Calculated properties

Au2SbAsS4 (space group P1), -2% biaxial strain in the (010) plane
functional: r²SCAN
lattice parameter a: 5.557 Å
cell parameter along the b axis: 6.495 Å
c: 6.367 Å
crystallographic density D$_{x}$: 5.782 g cm⁻³
average nearest-neighbour interatomic distance: 2.305 Å
d$_{min}$(S–first shell): 2.275 Å

Pb$_{3}$Sn$_{2}$S$_{2}$Se$_{3}$ (space group R3m, rhombohedral)
functional: r²SCAN
lattice parameter a: 4.266 Å
c: 52.26 Å
crystallographic density D$_{x}$: 7.015 g cm⁻³

cubic TiS2 (space group Fd-3m)
functional: r²SCAN
lattice parameter a: 9.813 Å
crystallographic density D$_{x}$: 3.149 g cm⁻³
average nearest-neighbour interatomic distance: 2.427 Å
d$_{min}$(Ti–first shell): 2.427 Å
d$_{max}$ from Ti to its first coordination shell: 2.427 Å
expt.: TiS2 (P-3m1): density 3.22 g/cm³ (293 K)

LaYAg$_{2}$ (space group P4/mmm, tetragonal)
functional: r²SCAN
lattice parameter a: 3.698 Å
c: 7.521 Å
crystallographic density D$_{x}$: 7.161 g cm⁻³
average nearest-neighbour interatomic distance: 3.166 Å

Cs$_{2}$TiSe$_{3}$ (space group Cmcm, orthorhombic), +1% equibiaxial strain in (010)
functional: HSE06
lattice parameter a: 13.26 Å
cell parameter along the b axis: 9.393 Å
c: 6.939 Å
crystallographic density D$_{x}$: 4.232 g cm⁻³
average nearest-neighbour interatomic distance: 2.837 Å
d$_{min}$(Se–first shell): 2.341 Å

Nb4Mn (space group I4/m), +2% biaxial strain in the (001) plane
functional: r²SCAN
lattice parameter a: 7.361 Å
c: 3.115 Å
crystallographic density D$_{x}$: 8.395 g cm⁻³
average nearest-neighbour interatomic distance: 2.715 Å
d$_{min}$(Nb–first shell): 2.715 Å
d$_{max}$ from Nb to its first coordination shell: 3.416 Å

CsTlHfF$_{6}$ (space group P312, trigonal)
functional: r²SCAN
lattice parameter a: 6.631 Å
crystallographic density D$_{x}$: 4.912 g cm⁻³
average nearest-neighbour interatomic distance: 2.206 Å

tetragonal barium peroxide, -1.5% [110] uniaxial strain
functional: HSE06
lattice parameter a: 3.785 Å
crystallographic density D$_{x}$: 5.706 g cm⁻³
average nearest-neighbour interatomic distance: 1.881 Å
d$_{min}$(O–first shell): 1.469 Å
d$_{max}$ from O to its first coordination shell: 1.469 Å
avg. transverse strain ε$_{T}$: 0.419 %
expt.: unstrained BaO2 (C11, I4/mmm): a = 3.806, c = 6.841 Å; unstrained BaO2 (tetragonal, I4/mmm): density 5.43 g/cm³